When the reaction Mo(CO)6 → Mo(CO)5* + CO* at a full inhibitor layer of trimethoxy(propyl)silane (bound by Si(nPr)(OMe)3 → SiC5H13O2* + CH2O* + ½ H2; 2.0 per nm²), less one molecule per cell, on bare W(110) (1.48 nm² cell, gas at 10 Pa) is calculated with transition-state theory on rev-vdW-DF2//r2SCAN+rVV10 (remark: not checked against measurements; from a constrained structure, not a true saddle; the reference layer relaxed to a lower form; with estimated vibrations), the log₁₀ of the net reaction rate per surface site (s⁻¹) at 150 °C, side reactions ignored is 4.2, the log₁₀ of the net reaction rate per surface site (s⁻¹) at 250 °C, side reactions ignored is 4.2 and the log₁₀ of the net reaction rate per surface site (s⁻¹) at 350 °C, side reactions ignored is 4.1. When a C atom (bonded to 3 H and In; C-In 2.18 Å; one of 2 alike) of intact adsorbed InMe3 on p(2×1)-O/Mo(110) (0.5 ML, threefold hollow) (adsorption density 0.89 nm⁻²) is calculated with r2SCAN ΔSCF on r2SCAN+rVV10 geometries (remark: its lab check passed, but had no case like this; at best metastable, as a reacted form is lower), the C 1s BE (vs. EF, one-point calibration to experiment) is 282.75 eV. When a surface Si atom (bonded to 4 Ni and Si, and to C of the adsorbate; 0.1 Å above the adsorbate-free surface's top heavy atom; one of 2 alike) beside reacted RuCp2 (rearranged) on bare (010) surface of NiSi (space group Pnma, b < a and b < c) (adsorption density 0.89 nm⁻²) is calculated with PBEsol ΔSCF on r2SCAN+rVV10 geometries (remark: its lab check passed, but had no case like this; the thin slab distorts; the surface is metastable, as it has a lower form; other products may be lower), the Si 2p3/2 BE (vs. EF, one-point calibration to experiment) is 99.49 eV and the ΔEB(Si 2p3/2) relative to the substrate line is -0.28 eV. We ran r2SCAN-D4//ωB97X-D3(BJ) on the reactant-side complex (gas-phase ligand exchange, MoCl4 + Zn(C2H5)2 → Mo(C2H5)Cl3 + Zn(C2H5)Cl) (2S+1 = 3) (remark: not checked against measurements) and found that its ΔH(298 K) relative to separated reactants is -32.7 kJ/mol. When an In atom (bonded to 5 O; 3.89 Å from the defect) at an O vacancy (charge +2; the missing O was bonded to 1 In, 1 Ga and 2 Zn; nearest metals Zn at 1.9 Å, Ga at 2.0 Å, In at 2.0 Å, Zn at 2.7 Å and Zn at 3.7 Å) in amorphous In-Ga-Zn oxide (In:Ga:Zn = 2:1:1) is calculated with LAK on r2SCAN geometries (remark: such values missed their lab check, which had only other elements; a learned potential made the glass; includes a lasting rearrangement of the glass), the ¹¹⁵In quadrupolar coupling constant C_Q is -266 MHz. When an O atom (neighbours Zn at 1.91 Å (which has 4 O), Zn at 2.01 Å (5 O), In at 2.18 Å (5 O), In at 2.32 Å (6 O); 1.87 Å from the defect) at an O vacancy holding one H (charge +1; as H on metal; the missing O was bonded to 1 In, 1 Ga and 1 Zn; nearest metals In at 1.9 Å, Ga at 2.3 Å, Zn at 2.4 Å, In at 2.8 Å and In at 3.4 Å) in amorphous InGaZnO4 is calculated with r2SCAN (remark: not checked against measurements; a learned potential made the glass; without the cell's charged background, about 0.2 eV higher per unit of positive charge; with the core hole its sign may differ), the ΔEB(O 1s, initial state) with respect to the pristine-film O average is 0.32 eV and the O 1s binding energy shift in the initial-state approximation, relative to the same atom without the defect is 0.78 eV. When the gas-phase dissociative ionization e⁻ + Se(NH2)(NEtMe) → Se(NH2)⁺ + NEtMe + 2 e⁻ is calculated with ωB97M-V//ωB97X-D3(BJ) (remark: not checked against measurements; spin-contaminated), the thermochemical reaction threshold ΔE(0 K) is 10.42 eV. When S at the Σ9 symmetric tilt GB in fcc Cu with boundary plane (114) and tilt axis [1-10] (substituted for Cu, areal solute concentration 0.92 atoms/nm²) is calculated with r2SCAN (remark: a lower structure may exist), the minimum S-Cu internuclear distance is 2.38 Å, the Bader charge of the S solute is -0.76 e and the grain boundary expansion relative to the clean boundary, measured along the boundary normal is 0.03 Å. When a vacant In site (Va(In)) in cubic In2O3 (In sublattice position coordinated by 6 O atoms, mean separation 2.19 Å, total spin magnetization 3 μB (charge state +2), 2 μB (charge state +1)) is calculated with DD-r2SCAN (remark: the same atoms are lower as another defect; the spin is unsure; such barriers missed their lab check, and real ones can be far lower), the electron capture barrier from Marcus theory (initial charge state +2) is 0.36 eV. We ran HSE06 ΔSCF on r2SCAN geometries on an O atom (of a hydroxyl; neighbours Ga at 1.91 Å (which has 4 O), Zn at 2.08 Å (5 O), In at 2.57 Å (6 O); H at 0.997 Å; 1.0 Å from the defect) at interstitial H (charge +1; as a hydroxyl; nearest metals Ga at 2.3 Å, Ga at 2.5 Å, Zn at 2.7 Å, Ga at 3.3 Å and In at 3.3 Å) in amorphous InGaZnO_x (In/Ga/Zn molar ratio 2/1/2) (remark: a learned potential made the glass; includes a lasting rearrangement of the glass; without the cell's charged background, about 0.2 eV higher per unit of positive charge) and found that its oxygen 1s core-level binding energy minus its mean value in the film without defects is 1.62 eV. When the gas-phase oxidative addition Rh(C2H4)Cp + H2 → RhH2(C2H4)Cp is calculated with transition-state theory with Eckart tunneling on PBE0-D3(BJ)//ωB97X-D3(BJ) (remark: the same calculation in ωB97M-V missed its lab check on rates; in ωB97M-V at 300 °C it's limited by collisions, so only an upper bound; overstated, as the saddle lies below the reactants; may be far slower at low pressure), the log10(k∞/cm³ molecule⁻¹ s⁻¹) at 100 °C is -8.8, the log10(k∞/cm³ molecule⁻¹ s⁻¹) at 200 °C is -8.8, the log10(k∞/cm³ molecule⁻¹ s⁻¹) at 300 °C is -8.7 and the log10(k∞/cm³ molecule⁻¹ s⁻¹) at 400 °C is -8.7. We ran a mean-field microkinetic model on RPBE//rev-vdW-DF2 (worse than guessing on published processes) on thermal ALD of Ir on Ir(111) from Ir(MeCp)(chd), then CH3CH2I, then H2 (doses: 10 Pa for 2 s then 100 Pa for 10 s then 100 Pa for 10 s, with 5 s purges, chd: 1,3-cyclohexadiene) (remark: this model missed its lab check; the model has no sink for the precursor's carbon, so any that stays limits growth; no growth of Ir; that may be false, as this functional puts deposition too far uphill) and found that its net growth per cycle (GPC) of Ir at 100 °C is 0.00 atoms/nm². When the etch step (*NH)(*O)SiF2 + HCl(g) → (*O)SiClF2···*NH2 (HCl adding across the Si-N back bond; once the site has reacted with 1 HF) on amorphous Si2N2O with 1.7 NH2, 3.4 OH and 3.4 NH per nm² (at the Si that starts bonded to F at 1.58, F at 1.60, O at 1.62 and N at 1.68 Å, 1.18 nm² cell) is calculated with r2SCAN+rVV10 (remark: this method missed its lab check on barriers; a higher saddle may lie on the way; a lower path may exist; its edge-sharing tetrahedra may be unusually reactive; one patch of a glass that a learned potential made; one site of one small amorphous model; other bonds change too; the saddle covers only a later part of the step; the saddle covers only part of the step; the surface is metastable, as it has a lower form), the Ea,rev is 0.20 eV. When the gas-phase dissociative ionization e⁻ + MoO2MeCl → MoO2Me⁺ + Cl + 2 e⁻ is calculated with B2GP-PLYP-D3(BJ)//ωB97X-D3(BJ) (remark: not checked against measurements), the thermochemical reaction threshold ΔE(0 K) is 12.95 eV. We ran r2SCAN on P42/nmc tetragonal Hf0.5Zr0.5O2 containing 12.5% aluminum and 12.5% tantalum on the metal sites (cell and ions relaxed to zero stress, single Hf12Zr12Al4Ta4O64 SQS cell) (remark: not checked against measurements; the tetragonal cell is distorted, and is tetragonal only on average) and found that its min(apc, bpc, cpc) is 5.025 Å, its middle pseudocubic lattice parameter is 5.059 Å and its longest edge of the pseudocubic cell is 5.254 Å. We ran HSE06 on r2SCAN+rVV10 geometries on ZrO2 with the monoclinic P21/c structure and 6.25% cationic substitution by Ge (Zr30Ge2O64 SQS supercell, one configuration, matched to the polar phase's (111) plane at -2% biaxial strain, own lowest-energy orientation) (remark: not checked against measurements; the monoclinic phase is strongly distorted) and found that its total energy relative to the ferroelectric orthorhombic (Pca2_1) film is -44.4 meV per formula unit. We ran PBEsol on the asymmetric 85° grain boundary (3 2 -5)/(-2 1 -13) in D023 Al3Zr (remark: not checked against measurements) and found that its EGB is 1.23 J m⁻². We ran BEEF-vdW on rescaled rev-vdW-DF2 geometries on B in place of one Si atom 0.4 Å below the Si-terminated ZrSi2(021) surface (axes c < a < b, B relaxes off the site) (remark: the same calculation in rev-vdW-DF2 missed its lab check on pure metals) and found that its energy change on replacing one silicon atom with boron drawn from gaseous BH3 less 3/2 H2, the removed atom going to solid silicon is 0.34 eV and its seg. energy (ref. like site at depth 5.3 Å, negative favors this site) is -0.62 eV. When the jump of one host Zr atom into a neighboring Zr vacancy in Zr3Al (Pm-3m) (3.1 Å jump with fractional vector 0.5, 0, 0.5) is calculated with r2SCAN + a wind-force scattering model (remark: this method missed its lab check; its sign is often wrong in transition metals), the electromigration wind-force coefficient K, Z*_wind × ρ, with j parallel to the jump vector (negative = force in the direction of electron flow) is 161 μΩ cm. When the Mo adatom on freestanding monolayer 2H-MoS2 under 4% biaxial tensile strain is calculated with HSE06 (remark: the same atoms are lower as another defect; the spin is unsure; such sites, shapes and spins missed their lab check), the spin magnetic moment per supercell, charge state 0 is 4 μB. We ran ωB97X-D3(BJ) on the TaCl5 + HI → TaCl4I + HCl TS (protolysis, gas phase) (singlet PES) and found that its imaginary frequency magnitude is 595 1/cm and its Hirshfeld partial charge summed over the first reactant's atoms is -0.06 e. We ran harmonic transition-state theory on r2SCAN+rVV10//rev-vdW-DF2 on the reaction I2* → 2 I* on Al/Ni-terminated NiAl(110) (remark: the same calculation in rev-vdW-DF2 missed its lab check on barriers; no saddle, as the path falls straight to the products; a reactant or product has no intact minimum) and found that its log10 of the backward rate constant in site⁻¹ s⁻¹ at 300 °C and unit coverages is 4.7. We ran rev-vdW-DF2//r2SCAN+rVV10 on the etch step (*Si)Si(OH)3 + OH(g) → *Si• + Si(OH)4(g) (OH• breaking the last Si-Si back bond; once the site has reacted with 2 H2O) on Si(111) with one H on each top Si atom (surface unit cell of 1.15 nm²) (remark: not checked against measurements; its electronic state is in doubt) and found that its final-state energy before desorption, relative to the separated reactants is -3.97 eV and its energy change on desorption of the gaseous product is 0.41 eV. When the Σ17[1-10](334) symmetric tilt GB in BCC Nb is calculated with PBEsol (remark: the same calculation in r2SCAN missed its lab check), the EGB is 1.196 J m⁻².